Simulation summary

Compound & Symmetry & Theory & Hydrogenic donor ionization energy E$_{D}$ [meV] & Effective donor Bohr radius a$_{D}$ [Å] & Static permittivity ε$_{s}$ in the screened Coulomb potential of a point charge \\
\hline
AgCd2GaS4 & I-42m & r2SCAN meta-GGA & 29.6 & 26.6 & 9.1 \\
Zn2SeS & P-4m2 & r²SCAN+rVV10 & 30.3 & 26.7 & 8.9 \\